First-principles data

| crystal | system | functional | remark | result |
|---|---|---|---|---|
| gaseous CH2CHO⁻ | singlet, anion of: vinoxy radical | ωB97X-D3(BJ) | - | shortest C–H bond distance 1.087 Å; largest carbon–hydrogen bond length 1.124 Å; d(C–C) 1.379 Å; bond length between C and O 1.265 Å |
| gaseous (CH2SiH2)2 | name: 1,3-disilacyclobutane | ωB97X-D3(BJ) | - | shortest C–H bond distance 1.088 Å; largest carbon–hydrogen bond length 1.093 Å; bond length between C and Si 1.892 Å; bond length between Si and H 1.486 Å |
| gaseous Htriaz⁻ | doublet, anion of: 1,3-diisopropyltriazene | ωB97X-D3(BJ) | more diffuse functions might bind the anion more; the ion is at best metastable | shortest C–H bond distance 1.100 Å; largest carbon–hydrogen bond length 1.116 Å; shortest C–C bond distance 1.528 Å; longest C–C bond distance 1.539 Å; shortest C–N bond distance 1.448 Å; largest carbon–nitrogen bond length 1.466 Å |
| gaseous NEt2⁻ | singlet, anion of: diethylaminyl radical | ωB97X-D3(BJ) | - | shortest C–H bond distance 1.104 Å; largest carbon–hydrogen bond length 1.137 Å; carbon-carbon bond distance 1.531 Å; bond length between C and N 1.414 Å |
| gaseous Hguan⁺ | doublet, cation of: N,N'-diisopropyl-N'',N''-dimethylguanidine | ωB97X-D3(BJ) | - | shortest C–H bond distance 1.096 Å; largest carbon–hydrogen bond length 1.113 Å; carbon-carbon bond distance 1.530 Å; shortest C–N bond distance 1.327 Å; largest carbon–nitrogen bond length 1.481 Å; bond length between N and H 1.009 Å |
| gaseous StBu⁻ | singlet, anion of: tert-butanethiyl radical | ωB97X-D3(BJ) | - | shortest C–H bond distance 1.102 Å; largest carbon–hydrogen bond length 1.111 Å; carbon-carbon bond distance 1.537 Å; bond length between C and S 1.827 Å |
| gaseous Et2O⁺ | doublet, cation of: diethyl ether | ωB97X-D3(BJ) | - | shortest C–H bond distance 1.099 Å; largest carbon–hydrogen bond length 1.115 Å; carbon-carbon bond distance 1.506 Å; shortest C–O bond distance 1.414 Å; largest carbon–oxygen bond length 1.422 Å |
| gaseous HCOOMe⁺ | doublet, cation of: methyl formate | ωB97X-D3(BJ) | - | shortest C–H bond distance 1.085 Å; largest carbon–hydrogen bond length 1.104 Å; shortest C–O bond distance 1.253 Å; largest carbon–oxygen bond length 1.495 Å |
| gaseous HtBu-amd | name: N,N'-di-tert-butylacetamidine | ωB97X-D3(BJ) | - | shortest C–H bond distance 1.094 Å; largest carbon–hydrogen bond length 1.103 Å; shortest C–C bond distance 1.523 Å; longest C–C bond distance 1.538 Å; shortest C–N bond distance 1.274 Å; largest carbon–nitrogen bond length 1.470 Å |
| gaseous Me2C=CH2 | name: isobutene | ωB97X-D3(BJ) | - | shortest C–H bond distance 1.085 Å; largest carbon–hydrogen bond length 1.095 Å; shortest C–C bond distance 1.329 Å; longest C–C bond distance 1.505 Å |
| gaseous C3H6 | name: propene | ωB97X-D3(BJ) | - | shortest C–H bond distance 1.085 Å; largest carbon–hydrogen bond length 1.094 Å; shortest C–C bond distance 1.326 Å; longest C–C bond distance 1.500 Å |
| gaseous OCH3 | name: methoxy radical | ωB97X-D3(BJ) | - | shortest C–H bond distance 1.099 Å; largest carbon–hydrogen bond length 1.107 Å; C-O internuclear distance 1.367 Å |
| gaseous PhNHMe | name: N-methylaniline | ωB97X-D3(BJ) | - | shortest C–H bond distance 1.091 Å; largest carbon–hydrogen bond length 1.107 Å; shortest N–C bond distance 1.391 Å; largest nitrogen–carbon bond length 1.447 Å; bond length between N and H 1.006 Å; shortest C–C bond distance 1.390 Å |
| gaseous Me-amd | name: the neutral radical of the N,N'-dimethylacetamidinato ligand | ωB97X-D3(BJ) | - | shortest C–H bond distance 1.097 Å; largest carbon–hydrogen bond length 1.106 Å; shortest C–N bond distance 1.324 Å; largest carbon–nitrogen bond length 1.444 Å; carbon-carbon bond distance 1.513 Å |
| gaseous EtCpH | name: 1-ethylcyclopentadiene | ωB97X-D3(BJ) | - | shortest C–H bond distance 1.092 Å; largest carbon–hydrogen bond length 1.106 Å; shortest C–C bond distance 1.348 Å; longest C–C bond distance 1.526 Å |
| gaseous CH3CHFCH3⁺ | doublet, cation of: 2-fluoropropane | ωB97X-D3(BJ) | - | shortest C–H bond distance 1.087 Å; largest carbon–hydrogen bond length 1.104 Å; shortest C–C bond distance 1.474 Å; longest C–C bond distance 1.895 Å; bond length between C and F 1.305 Å |